When neutral titanium on the zirconium site in tetragonal HfSi4TiZr4 [P4/m, no. 83] (supercell size: 30 atoms) is calculated with DFT-r2SCAN, the average displacement of first-nearest-neighbor atoms away from the defect site is -0.049 Å and the displacement d_max of the most displaced host atom is 0.067 Å.

We ran DFT-PBEsol on triclinic Ag8GeS12Si3 [P1, no. 1] and found that its formation energy from the elements is -0.34 eV/atom.

When Fe substituting for Si in CsCl-type CoSi [Pm-3m] (1 in 16) is calculated with DFT-HSE06, the DOS near E_F (about ±0.4 eV) is 0.091 states/eV per atom, the electron spin polarization in an energy window around E_F is 64.60 %, the total magnetization of the cell is 19.59 μ_B and the maximum atom-resolved spin moment is 3.327 μ_B.

When monoclinic Pb8S2SeTe5 [P2/m, no. 10] is calculated with HSE12, the computed energy band gap is 1.05 eV.

When a (10-10) slab of hexagonal Cd3S2Se [P6_3mc, no. 186] (d_slab = 7.3 Å) is calculated with DFT (LDA), the conduction band minimum below the vacuum level is 4.68 eV.

We ran DFT-HSE06 on Sn substituting for Hf in Y2HfN3 [P-3m1] (1 in 4) and found that its DOS near E_F (about ±0.4 eV) is 0.196 states/eV per atom.

When hexagonal AsFeMn [P-62m, no. 189] is calculated with DFT-PBEsol, the computed energy band gap is 0.00 eV.

When trigonal HgS2SeZn2 [P3m1, no. 156] is calculated with DFT-HSE06, the a-axis length is 4.012 Å, the lattice constant c is 9.883 Å, the ρ_calc is 5.720 g/cm^3, the average nearest-neighbor distance is 2.416 Å and the shortest nearest-neighbor distance is 2.333 Å.

When titanium-site iron in geikielite (MgO3Ti) (1/8 substitution) is calculated with PBEsol+U (remark: doubtful: the run may have ended in a false, metastable or unconverged electronic or spin state), the total magnetization of the cell is 2.002 μ_B and the maximum atom-resolved spin moment is 1.980 μ_B.

We ran PBEsol+DMFT on monoclinic MoSSe3W [Pm, no. 6] and found that its computed energy band gap is 1.02 eV.

We ran HISS on neutral hydrogen in an interstitial position in trigonal AlAsIn2N2 [P3m1, no. 156] (supercell size: 24 atoms) and found that its DOS near E_F (about ±0.4 eV) is 0.074 states/eV per atom.

We ran r2SCAN+rVV10 on a (10-10) slab of rhombohedral BaNi2Si [R-3m, no. 166] (d_slab = 11.6 Å) and found that its work function is 3.16 eV.